According to DFT-HSE06, Cu1 K4 Rb1 Sb2 (R-3m) has a computed smallest direct gap of 1.577 eV. At the DFT (LDA) level, Cu1 Rh2 Zn1 (I-4m2) (on the lattice of IrRh2Zn) shows an electronic DOS in a window of about ±0.2 eV centered on the Fermi energy of 1.316 states/eV per atom, an average v_F of 1.871 10⁵ m/s and a highest spin magnetic moment among all atomic sites of 0.000 μ_B. According to DD-r²SCANH, Ca1 Pb2 Sn1 Te4 (P2/m) (-1.2% uniaxial strain along [001]) has a computed energy gap of 0.89 eV. According to HSE06+BSE, F3 H1 Li4 (Pm-3m) has an E_B of the lowest-lying direct exciton of 1.663 eV, a first bright exciton energy E_X of 6.960 eV and a real part of the complex refractive index at 589 nm with excitonic effects of 1.602. According to DFT-PBEsol, LSO (C2/c) has a ΔH_f of -3.24 eV atom⁻¹. According to HSE06+D3(BJ), AsSbOS2 (P4/nmm) has a ΔH_f of -0.35 eV atom⁻¹. At the optB88-vdW level, Hf1 Mo1 S4 (R3m) shows a ΔH_f of -1.30 eV atom⁻¹. According to DFT (LDA), Cr1 Mo1 Pt4 (P4/mmm) has an electronic DOS in a window of about ±0.4 eV centered on the Fermi energy of 0.885 states/eV per atom. According to DFT-HSE06, Ir1 Mg1 Nb1 Zn1 (F-43m) has a computed smallest direct gap of 1.006 eV, a harmonic average of the effective mass of holes over crystal directions of 0.543 m0, a Hill shear modulus of 64.79 GPa, a Young's modulus E in the Hill approximation of 172.5 GPa, a stiffness matrix element C11 of 213.7 GPa and a stiffness matrix element C12 of 149.0 GPa. According to DFT-r2SCAN, ordered Sn0.2Ge0.8 (R3m) (at 1.5 GPa) has a ΔV/V of -2.265 %. According to DFT-HSE06, Ta2VGe6 (C222) has an electronic DOS in a window of about ±0.2 eV centered on the Fermi energy of 0.353 states/eV per atom. At the PET-OMat-S (machine-learned potential) level, Cu1 Ga1 Hg2 S1 Se2 Te1 (P1) shows a bulk modulus B of 48 GPa. At the MACE-MPA-0 (machine-learned potential) level, Ca1 Pt1 Zn2 (P4/mmm) shows a ΔH_f of -0.36 eV atom⁻¹. According to DFT-r2SCAN, Ag2HgGeS2Te2 (C2) (remark: without LO-TO splitting) has an ω_max(Γ) of 356 cm⁻¹. At the PBEsol+DMFT level, Au5 Ti1 (Cmmm) (at 5 GPa) shows a largest local d moment surviving at long times in the paramagnet of 0.640 μ_B, a largest instantaneous d-shell moment m_inst of 1.727 μ_B and a quasiparticle mass renormalisation of 1.431. At the DFT-PBEsol level, Br1 I1 Nb1 O1 (P1) (remark: doubtful) shows a harmonic average of the effective mass of holes over crystal directions of 5.308 m0. According to DFT-PBEsol, Ag1 As1 Ca1 S4 (I-4) has a frequency of the lowest Γ-point optical mode (negative values denote imaginary frequencies) of 51.06 cm⁻¹, a ⟨ε_∞⟩ of 6.588, a n_∞ (orientational average) of 2.567 and a linear birefringence (e-ray index minus o-ray index) of -0.290. At the DFT-HSE06 level, Cs3 Cu1 F6 (P-1) shows a computed energy gap of 4.04 eV. At the DFT-PBEsol level, La1 Na1 Se4 Sr2 (P2/m) (-0.5% biaxial strain in the (001) plane) shows a volume per atom of 28.4 Å³ per atom. At the rVV10 level, As3 P1 (P-3m1) shows a volume per atom of 24.8 Å³ per atom. According to DFT-r2SCAN, Al2 C1 Te1 (I-42d) has a bulk modulus B of 96 GPa. At the MACE-MPA-0+D3(BJ) (machine-learned potential) level, ScZrTaO6 (P42nm) (-2.4% biaxial strain in the (001) plane) shows a strain energy per atom of 15.69 meV per atom and a mean in-plane stress σ_∥ (positive = tensile) of -8.644 GPa. According to DFT-PBEsol, RhCu7 (Fm-3m) has an intrinsic resistivity at 300 K of 6.4 uOhm cm. According to MS-PBEl, Al1 Au2 Mg1 (Fm-3m) has a volume per atom of 16.6 Å³ per atom.